Within rVV10, GeBiTe3 (P-31m) is found to have a bulk modulus B of 26 GPa.

Within PET-OMat-S (machine-learned potential), ScCr<sub>3</sub>W<sub>2</sub> (Cm, #8) is found to have a bulk modulus B of 188 GPa.

Within DFT-r2SCAN, Ag<sub>2</sub>BiO<sub>3</sub> (Pc, #7) is found to have a bulk modulus B of 109 GPa.

Within DFT-PBEsol, Mg<sub>3</sub>PdZn (C2/m, #12) is found to have a bulk modulus B of 62 GPa.

Within DFT-PBEsol, In<sub>2</sub>SnTeO<sub>8</sub> (Cmmm, #65) is found to have a bulk modulus B of 168 GPa.

Within DFT-PBEsol, Mg<sub>2</sub>SnSiN<sub>4</sub> (I-42m, #121) is found to have a bulk modulus B of 157 GPa.

Within rev-vdW-DF2, SiTeS (C2, #5) is found to have a bulk modulus B of 13 GPa.

Within PET-OMat-S (machine-learned potential), BaCuZn2 (R3m) is found to have a bulk modulus B of 40 GPa.

Fe<sub>4</sub>Pt<sub>3</sub>Cu<sub>2</sub> (C2/m, #12) was studied in EAM (force field), where its bulk modulus B equals 174 GPa.

Within PET-OMat-S (machine-learned potential), Mn2CoBi3S6 (C2/m) is found to have a bulk modulus B of 79 GPa.

AlGaS<sub>2</sub>I<sub>2</sub> (Pc, #7) was studied in r2SCAN+D3(BJ), where its bulk modulus B equals 18 GPa.

Within DFT-PBEsol, Sc<sub>5</sub>PS<sub>4</sub> (Immm, #71) is found to have a bulk modulus B of 108 GPa.

Within EAM (force field), Ta<sub>5</sub>Pd (Cmmm, #65) is found to have a bulk modulus B of 184 GPa.

Na<sub>4</sub>GaI<sub>5</sub> (C2/m, #12) was studied in PET-OMat-S (machine-learned potential), where its bulk modulus B equals 16 GPa.

Na<sub>2</sub>LiMoO<sub>3</sub>F<sub>3</sub> (R3, #146) was studied in DFT-PBEsol, where its bulk modulus B equals 51 GPa.

Within PET-OMAD-S (machine-learned potential), MgCd<sub>2</sub>ZnTe<sub>2</sub>S<sub>2</sub> (Cmm2, #35) is found to have a bulk modulus B of 49 GPa.